When B on Si's site near the interface of SiO2 on Si(001) (model 3) (1.5 Å into the amorphous SiO2 from interface 2, at a site bonded to 4 O) is calculated with HISS (remark: one site in one model; shallow levels aren't counted), the stable charge across the gap of Si is -1 e.

When Si on Hf's site near the interface of HfO2/SiO2 on Si(001) (d = 0.1 Å into a-SiO2 from the second SiO2–HfO2 interface (#3), 7 O nearest neighbours) is calculated with HSE06 (remark: one site in one model; shallow levels aren't counted; includes a wider rearrangement of the stack), the stable charge across the gap of Si is 0.00 e.

When a near-interface N dangling-bond defect (N bonded to two Si) with additional Cl in Si4O5N2/Si(001) (a-Si4O5N2 side of interface 2, d = 4.5 Å) is calculated with r²SCAN (remark: one site in one model; shallow levels aren't counted; a lower structure may be missing), the stable charge across the gap of Si is 0.00 e.

When Sb_Si at a Si dangling bond with two Si and one O back-bonds near the Si(001)/HfO2 interface (0.6 Å deep in Si, interface 2, bottom Si(001)/HfO2 interface) is calculated with HISS (remark: one site in one model; shallow levels aren't counted), the stable charge across the gap of Si is 0.00 e.

When a Si dangling bond (backed by three Si, a centre of the Pb family) with P in place of the Si near the interface of Si2N2O on a Si(001) substrate (depth in Si = 0.9 Å, relative to interface 1) is calculated with HISS (remark: one site in one model; shallow levels aren't counted), the stable charge across the gap of Si is 0.00 e.